Pt on Ti's site in Ti2AlC (P63/mmc) was studied in PBEsol on r²SCAN geometries (remark: not checked against measurements), where its solution energy (against bulk Pt and bulk Ti) equals 1.60 eV.

An O atom (bonded to 3 In and 1 Ga; 3.01 Å from the defect) at an O vacancy (charge +2; the missing O was bonded to 4 In; nearest metals In at 2.2 Å, In at 2.4 Å, In at 2.6 Å, In at 2.7 Å and In at 3.5 Å) in In-Ga-O in the amorphous phase (In:Ga at. ratio 2:1) was studied in LAK on r²SCAN geometries (remark: such values missed their lab check; a learned potential made the glass), where its quadrupole coupling C_Q of ¹⁷O equals 2.40 MHz.

one W atom adsorbed on two Cu monolayers grown pseudomorphically on Ru(0001) was studied in transition-state theory on PBEsol (remark: not checked against measurements; the adatom is metastable, as it's lower once it enters or rearranges the surface; it's partly embedded in the top layer; functionals disagree on its spin; the added element's arrangement is assumed; the prefactor is assumed, and may be tenfold off), where its rate per path of hopping in the easiest direction (25 °C) equals 3000 s⁻¹, its rate per path of hopping in the easiest direction (100 °C) equals 280000 s⁻¹, its rate per path of hopping in the easiest direction (250 °C) equals 5.4e+07 s⁻¹ and its rate per path of hopping in the easiest direction (400 °C) equals 1.1e+09 s⁻¹.

Within HSE, O vacancy with 2 added H atoms near the monoclinic HfO₂(001)/amorphous SiO₂ interface (distance to interface 1 = 5.9 Å, in m-HfO₂) (remark: one site in one model; its depth differs with its charge) is found to have a net spin moment (charge state 0) of 0.00 μB.

One added atom of germanium in nickel disilicide (Fm3̄m, #225) (kick-out configuration on an Si site) was studied in r²SCAN (remark: not checked against measurements; a lower pair with a displaced host atom isn't counted; the real crystal may never be dilute in its defects; may not be converged with the cell's size), where its formation energy relative to that of Ge's most stable site (extreme Ni-rich limit, where a native defect costs no energy) equals 4.39 eV, its formation energy relative to that of Ge's most stable site (extreme Si-rich limit, where a native defect costs no energy) equals 3.64 eV and its formation energy relative to that of Ge's most stable site (chemical potentials midway between their two extremes) equals 4.01 eV.

Within harmonic transition-state theory on rev-vdW-DF2, the reaction Ni(CH2CHCH2)(Cp)* → Ni(CH2CHCH2)* + (Cp)* on Ni-terminated δ-Ni2Si(100) (axes b < a < c) (remark: this method missed its lab check on barriers; an adsorbate's ring lies on the surface, and has nearly left its metal; the saddle has no imaginary mode on a rigid slab) is found to have a log10 of the forward rate constant in s⁻¹ (200 °C) of 10.9, a log10 of the forward rate constant in s⁻¹ (300 °C) of 11.3 and a log10 of the forward rate constant in s⁻¹ (400 °C) of 11.7.

Within HSE06 on r²SCAN geometries, an O atom (of a hydroxyl; neighbours In at 2.08 Å (which has 6 O), In at 2.13 Å (6 O), Zn at 2.15 Å (5 O); H at 1.005 Å; 1.01 Å from the defect) at interstitial H (charge +1; as a hydroxyl; nearest metals In at 2.5 Å, Ga at 2.5 Å, In at 2.6 Å, In at 2.7 Å and Zn at 2.8 Å) in amorphous In-Ga-Zn oxide (In:Ga:Zn = 3:1:2) (remark: such values missed their lab check; a learned potential made the glass) is found to have a quadrupole coupling C_Q of ¹⁷O of -4.27 MHz and a field-gradient asymmetry η of 0.64.

The etch step (*O)3SiF + HF(g) + HF(g) → (*O)2SiF2 + *OH + HF(g) (HF breaking the Si-O back bond, with a second HF as the proton's relay; once the site has reacted with 1 HF) on bare α-quartz SiO2(0001), closed by siloxane bridges (1.44 nm² cell) was studied in RPBE//r²SCAN+rVV10 (remark: r2SCAN+rVV10 missed its lab check on barriers), where its activation barrier (from the adsorbed state) equals 0.96 eV, its transition-state energy (relative to the separated reactants) equals 0.76 eV and its reverse barrier (from the adsorbed products) equals 0.39 eV.